Calculated properties

According to DFT (r2SCAN), Ce3BeCrS7 [P63] has a 5d-projected electron count per Ce site in the occupied bands of 1.7, a 4f-projected electron count per Ce site in the occupied bands of 1.2, an occupied Ce 4f band centre relative to the VBM of -0.32 eV, a 3d-projected electron count per Cr site in the occupied bands of 4.7, an occupied Cr 3d band centre relative to the VBM of -3.40 eV and a 3p-projected electron count per S site in the occupied bands of 4.6.